Computed values

Crystal, Symmetry, System, Method, Energy relative to the Cm order with 33% unlike pairs [meV/atom]
ordered SnS1.25Se0.75, "Cm, #8", "Cm ordering, 54% unlike pairs", PBE+D3(BJ), -3.872